Computed values

Within rVV10, Ge2Sc2S2Te3 [R3m] (remark: doubtful: two programs disagree under rVV10) is found to have a hole effective mass (harmonic mean over directions) of 1.418 m_0. SrLaAuIn intermetallic [F-43m] was studied in DFT (r2SCAN), where its electronic DOS in a window of about ±0.2 eV centered on the Fermi energy equals 0.702 states/eV per atom, its average band velocity magnitude at E_F equals 4.497 10⁵ m/s, its ħω_p (directional average) equals 4.446 eV and its product of resistivity and electron mean free path, averaged over directions equals 14.83 10⁻¹⁶ Ω m².